DFT results

Within MS2, C54 TiSi2 (space group Fddd) (+3% uniaxial strain along [001], other dimensions held) is found to have a density of states within about 0.2 eV of the Fermi level of 0.378 states/eV per atom. γ-CuTi-type AgZr was studied in LDA (VWN), where its density of states within about 0.2 eV of the Fermi level equals 0.581 states/eV per atom and its mean Fermi velocity equals 4.669 10⁵ m/s. rock-salt HfN (space group Fm-3m) (-3% uniaxial strain along [001], other dimensions held) was studied in RPBE, where its density of states within about 0.2 eV of the Fermi level equals 0.298 states/eV per atom, its mean Fermi velocity equals 10.91 10⁵ m/s, its energy relative to the unstrained cell equals 19.36 meV/atom and its uniaxial stress, positive in tension equals -18.77 GPa. Within DFT (PBEsol), MoTa (space group Cmmm, no. 65) (on the lattice of WMo) is found to have a density of states within about 0.2 eV of the Fermi level of 0.601 states/eV per atom and a mean Fermi velocity of 7.644 10⁵ m/s. Within PBE+D3(BJ), VS2 (space group P63/mmc) is found to have a density of states within about 0.2 eV of the Fermi level of 0.640 states/eV per atom, a spin polarisation near the Fermi level of -36.97 %, a largest spin moment on one atom of 0.623 μB, a Drude plasma energy (mean over directions) of 2.443 eV, a Drude plasma energy (in the basal plane) of 2.493 eV and a Drude plasma energy (along c) of 2.339 eV. Within optB88-vdW, A15 Cr₃Si is found to have a density of states within about 0.2 eV of the Fermi level of 0.715 states/eV per atom. Within DFT (PBEsol), FeCoCu (space group P3m1) (remark: doubtful) is found to have a density of states within about 0.2 eV of the Fermi level of 1.057 states/eV per atom, a spin polarisation near the Fermi level of -36.97 % and a largest spin moment on one atom of 2.019 μB. Within DFT (PBEsol), BaIrO₄Sr (space group I4mm, no. 107) (+2.4% biaxial strain in the (001) plane) is found to have a density of states within about 0.2 eV of the Fermi level of 0.591 states/eV per atom, an energy relative to the unstrained cell of 15.34 meV/atom and a mean in-plane stress, positive in tension of 6.807 GPa. Within DFT (PBEsol), CrSi2-type HfSn₂ (+2.4% biaxial strain in the (0001) plane, other dimensions held) is found to have a density of states within about 0.2 eV of the Fermi level of 0.434 states/eV per atom and a mean in-plane stress, positive in tension of 5.200 GPa. Within PBE+D3(BJ), MoNbS₄ (space group P6̄m2, no. 187) (-0.5% uniaxial strain along [11-20]) is found to have a density of states within about 0.2 eV of the Fermi level of 0.426 states/eV per atom, an energy relative to the unstrained cell of 0.322 meV/atom and a uniaxial stress, positive in tension of -0.949 GPa. Within DFT (PBEsol), CoFeNi (space group I4mm, no. 107) is found to have a density of states within about 0.2 eV of the Fermi level of 1.133 states/eV per atom, a mean Fermi velocity of 2.624 10⁵ m/s, a spin polarisation near the Fermi level of -66.48 % and a largest spin moment on one atom of 2.496 μB. Within DFT (PBEsol), TaNbW2C4 (space group P2/m) (+1% biaxial strain in the (100) plane) is found to have a density of states within about 0.2 eV of the Fermi level of 0.413 states/eV per atom. Within DFT (PBEsol), Pt2GaSb (space group Pmn21) (+2.4% biaxial strain in the (001) plane, other dimensions held) is found to have a density of states within about 0.2 eV of the Fermi level of 0.279 states/eV per atom, an energy relative to the unstrained cell of 19.90 meV/atom and a mean in-plane stress, positive in tension of 7.143 GPa. PdPt₃Zn₄ (space group Pmm2, no. 25) was studied in DFT (PBEsol), where its density of states within about 0.2 eV of the Fermi level equals 0.239 states/eV per atom. CuBiTe2 (space group R3m) (at 4 GPa) was studied in DFT-LDA, where its density of states within about 0.2 eV of the Fermi level equals 0.534 states/eV per atom and its mean Fermi velocity equals 6.630 10⁵ m/s. GeHf₂SiV₂ (space group P4mm, no. 99) was studied in r2SCAN meta-GGA, where its density of states within about 0.2 eV of the Fermi level equals 0.392 states/eV per atom. Within DFT (PBE), As₂CoV (space group Pmn2₁, no. 31) is found to have a density of states within about 0.2 eV of the Fermi level of 0.548 states/eV per atom, a spin polarisation near the Fermi level of -4.82 % and a largest spin moment on one atom of 0.954 μB. ClMo (space group R3̄m, no. 166) was studied in DFT-LDA, where its density of states within about 0.2 eV of the Fermi level equals 1.021 states/eV per atom and its mean Fermi velocity equals 2.374 10⁵ m/s. N₅Ta₃Zr₂ (space group R3̄m, no. 166) was studied in DFT (PBEsol) (remark: doubtful), where its density of states within about 0.2 eV of the Fermi level equals 0.429 states/eV per atom. NiRu (space group R3̄m, no. 166) (+1.6% biaxial strain in the (0001) plane, other dimensions held) was studied in DFT-LDA, where its density of states within about 0.2 eV of the Fermi level equals 1.315 states/eV per atom, its mean Fermi velocity equals 3.784 10⁵ m/s and its energy relative to the unstrained cell equals 12.98 meV/atom. Within DFT (PBEsol), K5Ag3 (space group P3m1) is found to have a density of states within about 0.2 eV of the Fermi level of 0.525 states/eV per atom. C₄Hf₃Ta (space group P4/mmm, no. 123) was studied in DFT-LDA, where its density of states within about 0.2 eV of the Fermi level equals 0.188 states/eV per atom. NiSe (space group Fm3̄m, no. 225) (+1.5% biaxial strain in the (001) plane) was studied in PW91, where its density of states within about 0.2 eV of the Fermi level equals 0.785 states/eV per atom, its mean Fermi velocity equals 6.667 10⁵ m/s and its mean in-plane stress, positive in tension equals 3.317 GPa. tetrataenite (FeNi) was studied in DFT (PBEsol), where its density of states within about 0.2 eV of the Fermi level equals 0.627 states/eV per atom, its mean Fermi velocity equals 4.597 10⁵ m/s, its spin polarisation near the Fermi level equals -33.65 % and its largest spin moment on one atom equals 2.561 μB. When Fe0.5Ni0.5 (alloy, Fm-3m) is measured, the ordered moment is 2.6 μB (for Fe, neutron diffraction and magnetometry).